DFT results

trigonal As1 Fe1 O4 (P3_121)
functional: r²SCAN+U
density: 3.66 g/cm³
energy above competing phases: 27 meV/atom
experiment: As1 Fe1 O4 (monoclinic, P21/c): density = 4.32 g/cm³ (single crystal, specific gravity)